Simulation summary

With BLYP, we obtain for W2MoO9 (Cmmm) (remark: doubtful: it includes the strain energy of another functional's geometry) an E_form of -2.21 eV/atom.

With DFT-PBE, we obtain for Ba2SrSn3O9 (P4/mmm) an E_form of -2.17 eV/atom.

Calculations on Ni2CuSn (P4/mmm) (P4/mmm order with 67% unlike pairs) with DFT-PBE yield an E_form of -0.07 eV/atom.

With DFT-PBEsol, we obtain for Pd4GeSi (P-6m2) an E_form of -0.50 eV/atom.